Calculated properties

| Formula | System | Method | Remark | Maximum stable charge state [e] |
|---|---|---|---|---|
| tetragonal perovskite TiBaO3 | Pd_Ti defect | r2SCAN with HSE06 band edges | the perfect host is probably unstable at 0 K; a further charge may be stable | 0.00 |